Calculated properties

tetragonal Nb₄N₃ [I4/mmm], Y_Nb defect, the lowest of the inequivalent sites by PBEsol on r2SCAN geometries (remark: not checked against measurements) → solution energy of Y relative to bulk Y and bulk Nb -0.31 eV
aqueous cleavage of the Si-H bond of SiH2(NH2)-H (a cluster model of hydrogen-rich nitride or polysilazane) by HF, 3 further explicit waters, etchant at 1 mol/L, associative path by ωB97M-V/C-PCM//B3LYP-D4 (remark: this method missed its lab check) → Gibbs free energy of association of the separated reactants into the reactant complex at 25 °C 16.9 kJ/mol, ΔG‡(TS1) vs. separated reactants (Si–F formation, 25 °C) 30.3 kJ/mol, ΔG for forming the first intermediate, an adduct, from the separate reactants at 25 °C -48.3 kJ/mol, ΔG of TS2 vs. separated reactants (Si–O formation, 25 °C) 2.7 kJ/mol, relative free energy at 25 °C of the adduct formed as the second intermediate, with the sum of the isolated reactants set to zero -2.1 kJ/mol, Gibbs energy of the third transition state relative to the separated reactants (Si-H breaks and 3 H transfers, 25 °C) 60.5 kJ/mol
Ga-Zn-O in the amorphous phase (Ga:Zn at. ratio 1:1), Ga atom (bonded to 4 O and 1 H; to 4 O without the defect; 1.86 Å from the defect) at an O vacancy with one H 2.4 Å away (charge -1; as H on metal; the missing O was bonded to 1 Ga and 2 Zn; the metals nearest to the vacant site are Ga at 1.4 Å, Zn at 1.6 Å, Zn at 1.7 Å, Ga at 3.3 Å and Ga at 3.4 Å) by DFT (r2SCAN) (remark: such values missed their lab check; a learned potential made the glass; metals trap two of the electrons) → ⁷¹Ga C_Q -21.6 MHz, electric-field-gradient (EFG) asymmetry η 0.71
monoclinic IGZO [P2/m], Oᵢ-W_In complex, with its cations ordered, on the In site with 6 O neighbours at a mean 2.19 Å, net spin 1 μB at charge +2 and 0 μB at charge +1, in a metastable form at charge +2 by hybrid DFT (HSE06) (remark: one charge is never the lowest (negative U); from an extrapolated curve; such values missed their lab check) → Franck–Condon energy E_FC in final charge state +2, from the ground-state geometry of initial charge state +1 1.28 eV, Huang–Rhys factor for lattice relaxation after the charge-state change +1 → +2, evaluated in charge state +2 63
amorphous Zn2SiO4, reaction Zn-O + NH3 → Zn-NH2 + H-O of one molecule with one Zn-O bond, at one 1.98 Å bond picked as typical, with the attacked Zn bonded to 4 O, and the leaving O to 1 Si and 2 Zn at angles of 100° and 121° to the bond, in the product by r2SCAN+rVV10 (remark: a learned potential made the glass; other bonds change too; the attacked bond doesn't fully break) → internuclear distance r between the attacked zinc and the leaving oxygen 2.07 angstrom, Zn–N distance (attacked atom to the molecule's N) 2.07 angstrom, distance between the N of the molecule and the transferred H 3.96 angstrom, distance between the leaving O and the transferred H 1.00 angstrom
(Sr, Sn)-codoped w-AlN with Sr on 25% and Sn on 25% of cation sites, stress-free, one quasi-random Al24Sr12Sn12N48 cell, uniform polarization reversal through the layered hexagonal structure by HSE06 on r2SCAN+rVV10 geometries (remark: not checked against measurements) → barrier height for polarization switching 284.4 meV per formula unit
cubic hafnium carbide [Fm3̄m], migration of the Al interstitial by DFT (r2SCAN) → Bader charge on Al at the saddle point 2.02 e, local magnetic moment on Al in the transition state 0 μ_B, transition-state relaxation volume 20.1 Å^3, minimum Al-C distance at the transition state 1.83 angstrom, minimum Al-Hf distance at the transition state 2.23 angstrom
amorphous In-Zn oxide (In:Zn = 2:1), In atom (with a share of the trapped electrons; neighbours O at 2.06, 2.13, 2.19 and 2.28 Å; nearest metal In at 2.78 Å; 1.75 Å from the defect) at an O vacancy holding one H (charge -1; as H on metal; the missing O was bonded to 3 In; nearest metals In at 1.7 Å, In at 1.9 Å, In at 2.2 Å, In at 3.3 Å and In at 3.7 Å) by LAK ΔSCF on r2SCAN geometries (remark: not checked against measurements; a learned potential made the glass; it may ionize in a larger cell; metals trap two of the electrons, and in HSE06 such forms are almost never as stable as charge +1; without the cell's charged background, about 0.2 eV higher per unit of positive charge) → core-electron binding energy shift ΔCEBE of In 3d from the In mean in the defect-free film -0.45 eV
amorphous SiO₂ with a surface OH density of 4.1 nm⁻², F atom (in F3Nb; bonded to Nb; one of 3 alike) of the adsorbed product of the step O-H* + O-NbF4* → (O)2NbF3* + HF (earlier: NbF5 monomer binds at O-H and loses F as HF), coverage 0.69 per nm² by r2SCAN ΔSCF on r2SCAN+rVV10 geometries (remark: not checked against measurements; one small patch, and a learned potential made the glass; the surface is metastable, as it has a lower form; the product may have lower forms) → core-level F 1s binding-energy shift relative to F bonded to Nb in gaseous NbF₅, a mean over 5 such atoms -1.85 eV, ΔE_IS(F 1s) relative to F bonded to Nb in gaseous NbF₅, averaged over 5 such F atoms -0.72 eV, core-hole screening (final-state) term of the F 1s shift relative to F bonded to Nb in gaseous NbF₅, a 5-atom average -1.13 eV
gaseous GaMe2(NMe2), name: (dimethylamido)dimethylgallium by binary-encounter-Bethe (BEB) theory on G0W0 levels//ωB97X-D3(BJ) (remark: this method missed its lab check) → total electron-impact ionization cross section at the peak 18.5 Å²
freestanding Hf₀.₅Zr₀.₅O₂ membrane with (100) faces and 6 cation layers, derived from the polar oIII polymorph (Pca2_1), polar axis c, Hf and Zr in alternate planes, 1×2 cell, bare, doped with 1 Ta for Hf and 1 N for O per 51 Å² cell, dopants in the middle layers by r2SCAN+rVV10 (remark: not checked against measurements; the doped film is only metastable) → mean effective co-ordination number of tantalum 5.6, average length of the bonds formed by tantalum 2.020 angstrom, ⟨q_Bader⟩ of Ta 2.86 e, mean cation-only coordination number of N 4, average length of the bonds formed by nitrogen 2.150 angstrom, ⟨q_Bader⟩ of N -1.61 e
theta-alumina, N_O-Hf_Al complex, charge -1, spin 1/2, on the Al site with 6 O at a mean 1.93 Å and the O site with 4 Al at a mean 1.93 Å, about Cs symmetry, nucleus: O with 2 Al at 1.75 to 1.80 Å and 1 Hf at 2.04 Å, 2.04 Å from the atom with the most spin, mean of 2 alike by r2SCAN on HSE06 geometries (remark: in a test radical the isotropic part was over 25% off the all-electron value) → isotropic hyperfine parameter a for ¹⁷O -41.9 MHz, ¹⁷O anisotropic HFCC A_aniso (A∥ = A_iso + 2A_aniso) -8.30 MHz
beta-silicon nitride, Ti_Si-C_Si complex, net spin 1 μB at charge -1 and 0 μB at charge -2, in a metastable form at charge -2 by hybrid DFT (HSE06) (remark: it has rearranged away from the named sites; a lower electronic state was found; such values missed their lab check) → Franck–Condon energy E_FC in final charge state -1, from the ground-state geometry of initial charge state -2 1.87 eV, Franck–Condon energy E_FC in final charge state -2, from the ground-state geometry of initial charge state -1 1.55 eV
diamond (carbon), Be_C-Be_C complex, charge 0, spin 1, about C3v symmetry, nucleus: Be with 6 C at 1.60 to 2.04 Å and 1 Be at 1.86 Å, part of the defect, 3.12 Å from the atom with the most spin by DD-PBE0 on HSE06 geometries → A_iso(⁹Be) 0.36 MHz, axial component b of the beryllium-9 hyperfine tensor (A∥ = A_iso + 2b) 0.53 MHz, C_Q(⁹Be) 2.33 MHz, atomic spin population (Voronoi partitioning) 0.046 electrons
In-Ga-O in the amorphous phase (In:Ga at. ratio 1:2), O atom (neighbours Ga at 1.83 Å (which has 4 O), Ga at 1.84 Å (4 O), In at 2.46 Å (6 O); 2.91 Å from the defect) at an O vacancy (charge +1; the missing O was bonded to 3 Ga; nearest metals Ga at 1.6 Å, Ga at 1.8 Å, Ga at 2.1 Å, In at 3.1 Å and Ga at 3.6 Å) by HSE06 on r2SCAN geometries (remark: not checked against measurements; a learned potential made the glass; it may ionize in a larger cell; this form is never the stable one in HSE06) → Fermi contact coupling A_iso of ¹⁷O -59.4 MHz, smallest-magnitude principal value of the ¹⁷O hyperfine tensor -48.7 MHz, intermediate-magnitude ¹⁷O A-tensor principal component -49.2 MHz, ¹⁷O hyperfine coupling A_zz (largest-magnitude principal value) -80.4 MHz
bare GaAs(110), C atom (bonded to H and 2 C; C-C 1.38 to 1.41 Å) of intact adsorbed Pt(MeCp)Me3, coverage 0.74 per nm² by PBEsol ΔSCF on r2SCAN+rVV10 geometries (remark: not checked against measurements; partly dissociated, with a bond stretched by over 18%) → core-level C 1s binding-energy shift (relative to C bonded to H, 2 C and Pt in gaseous Pt(MeCp)Me3, 1.43, 1.43 and 2.33 Å from its heavy neighbours) -1.22 eV
rock salt GaN with Zn on 16.7% of the cation sites and Sn on 16.7% of the cation sites, stress-free, one quasi-random Ga32Zn8Sn8N48 cell by HSE06 on r2SCAN+rVV10 geometries (remark: this method missed its lab check) → calculated band-gap energy (counting any defect levels) 1.65 eV
Al(N(CH₃)₂)3I* ⟶ Al(N(CH₃)₂)3* + I* over Al/Cu-terminated η2-CuAl(001) (cell axes b < c < a) by RPBE//rev-vdW-DF2 → barrier height from the adsorbed reactant to the transition state 0.59 eV
clean Cu(111), band of the symmetric Ru-C stretch of CH bonded to two C and Ru (one mode per cell) at the reacting site after the step RuCp2 → Ru(C5H5)* + C5H5*, 0.9 nm² cell by rev-vdW-DF2 (remark: the product may have lower forms) → avg. bond length (stretching bonds) 2.168 angstrom
aqueous SiF₃-OSiH₃ + F⁻ reaction (Si–O cleavage, SiO₂ cluster model), 1 further explicit water, etchant at 1 mol/L, associative path by ωB97M-V/SMD//B3LYP-D4 (remark: this method missed its lab check; no saddle was found, so a constrained structure stands in for it; with so few waters the separated reactants lie too high, so the etchant seems too reactive) → ΔG‡(TS1) vs. separated reactants (Si–O formation + H transfer, 25 °C) 26.6 kJ/mol
bond cleavage in HCOOH* to yield CHOH* and O* on Rh(111) with an acetylacetonate adlayer of 1.3 ligands nm⁻², 1.57 nm² cell, acac: acetylacetonate by optB88-vdW//rev-vdW-DF2 (remark: the same calculation in rev-vdW-DF2 missed its lab check on clean surfaces' barriers; the barrier may be too high, as the path starts above the reactants' lowest state; any barrier to entering the layer is left out) → TS energy vs. gas-phase reactant 0.16 eV
a-In–Ga–Zn–O with cation ratio In:Ga:Zn = 3:1:1, O atom (bonded to 1 In and 2 Ga; 2.80 Å from the defect) at interstitial H (charge +1; as a hydroxyl; nearest metals In at 2.5 Å, Ga at 2.6 Å, In at 2.7 Å, In at 2.7 Å and In at 2.7 Å) by HSE06 on r2SCAN geometries (remark: such values missed their lab check; a learned potential made the glass) → C_Q(¹⁷O) 5.33 MHz
monoclinic zirconia, Mg_Zr-Cl_O complex, charge 0, spin 1/2, on the O site with 3 Zr at a mean 2.09 Å, about C1 symmetry, nucleus: Zr with 7 O at 2.09 to 2.21 Å and 1 Cl at 3.26 Å, 2.14 Å from the atom with the most spin by DD-PBE0 on HSE06 geometries (remark: this charge is never the stable one; the isotropic part is numerically unsure by about 3 MHz; the isotropic part lacks core polarization) → ⁹¹Zr Fermi contact term A_iso 10.6 MHz
NiSi2 [Fm-3m], Ru on Ni's site, rich limits set by the pure elements or spontaneous vacancies, ignoring other compounds by PBEsol on r2SCAN geometries (remark: not checked against measurements) → dissolution energy of Ru from bulk Ru (Ni-rich) -0.41 eV, dissolution energy of Ru from bulk Ru (Si-rich) -1.77 eV
monoclinic HfO2 [P21/c], Nb on Hf's site next to Si on Hf's site, charge -1, spin 1, about C1 symmetry, nucleus: Hf with 7 O at 2.04 to 2.26 Å, 3.57 Å from the atom with the most spin by r2SCAN on HSE06 geometries (remark: hardly checked against measurements for such a metal; the isotropic part lacks core polarization) → isotropic hyperfine coupling constant of ¹⁷⁷Hf 5.62 MHz, ¹⁷⁷Hf anisotropic hyperfine parameter b (A∥ = a + 2b) -0.19 MHz
layered hexagonal (held flat) Al0.75Sc0.25N with O on 6.25% of the anion sites and compensating vacancies on 2.08% of the cation sites, clamped to the wurtzite phase's (0001) plane at 0% biaxial strain, one quasi-random Al35Sc12N45O3 cell by HSE06 on r2SCAN+rVV10 geometries (remark: this method missed its lab check) → calculated band-gap energy (counting any defect levels) 3.08 eV
a-In–Ga–Zn–O with cation ratio In:Ga:Zn = 4:1:1, O atom (bonded to 3 In and 1 Zn; 2.77 Å from the defect) at an O vacancy (charge +2; the missing O was bonded to 2 In, 1 Ga and 1 Zn; nearest metals Zn at 2.2 Å, Ga at 2.3 Å, In at 2.5 Å, In at 2.5 Å and Ga at 3.2 Å) by DFT (r2SCAN) (remark: not checked against measurements; a learned potential made the glass; includes a lasting rearrangement of the glass; without the cell's charged background, about 0.2 eV higher per unit of positive charge; with the core hole its sign may differ) → O 1s binding energy shift in the initial-state approximation, relative to the O mean in the pristine film -0.06 eV, initial-state O 1s core-level binding energy shift relative to the same atom in the defect-free structure 0.12 eV
gaseous Si(NiPr2), name: (diisopropylamido)silicon by binary-encounter-Bethe (BEB) theory on G0W0 levels//ωB97X-D3(BJ) (remark: not checked against measurements) → total electron-impact ionization cross section at 50 eV 23.1 Å², total electron-impact ionization cross section at 70 eV 23.9 Å², total electron-impact ionization cross section at 100 eV 22.9 Å², total electron-impact ionization cross section at 200 eV 17.7 Å², total electron-impact ionization cross section at 500 eV 10.2 Å², total electron-impact ionization cross section at 1000 eV 6.13 Å²
TiN(111) with a full layer of O on the sites of the next N layer and H on one O in three, band of the antisymmetric C-H stretch of CH3 bonded to Si (6 modes per cell) at the reacting site after the step O-H* + SiMe3(NMe2) → O-SiMe3* + HNMe2, 0.9 nm² cell by DFT (PBEsol) (remark: not checked against measurements; an idealized termination; the product may have lower forms) → I_IR per cell (E ⊥ surface) 2.4 km/mol
MgO [Fm-3m], N on O's site next to interstitial H, charge -1, spin 1/2, about Cs symmetry, nucleus: O with 1 H at 1.92 Å and 6 Mg at 2.04 to 2.25 Å, 1.92 Å from the atom with the most spin by hybrid DFT (HSE06) (remark: this charge is never the stable one) → local p-channel spin population (PAW-sphere projection) 0.094 electrons
gaseous Ru(CO)4(PMe3), name: tetracarbonyl(trimethylphosphine)ruthenium by G0W0@ωB97X-D3(BJ)//ωB97X-D3(BJ) (remark: not checked against measurements) → BE of occupied level 1 (levels counted from the highest, degeneracies grouped) 7.6 eV, BE of occupied level 2 (levels counted from the highest, degeneracies grouped) 9.4 eV, BE of occupied level 3 (levels counted from the highest, degeneracies grouped) 10.6 eV, BE of occupied level 4 (levels counted from the highest, degeneracies grouped) 12.7 eV, BE of occupied level 5 (levels counted from the highest, degeneracies grouped) 14.4 eV, BE of occupied level 6 (levels counted from the highest, degeneracies grouped) 14.6 eV
the reaction N2H4* + Br* → NH2NH* + HBr* on Mo/N-terminated β-Mo2N(001) by harmonic transition-state theory on optB88-vdW//rev-vdW-DF2 (remark: the same calculation in rev-vdW-DF2 missed its lab check on barriers; a lower minimum lies just before the saddle; no saddle, and the path may rise further) → log10 of the site-normalized forward rate constant in s⁻¹ at unit coverages, 200 °C -3.4, log10 of the site-normalized forward rate constant in s⁻¹ at unit coverages, 300 °C -0.4, log10 of the site-normalized forward rate constant in s⁻¹ at unit coverages, 400 °C 1.8